DFT results

| Compound | Symmetry | Method | States at the Fermi level [per eV per atom] |
|---|---|---|---|
| Mg2Ga7Al2 | P-1, no. 2 | r²SCAN | 0.35 |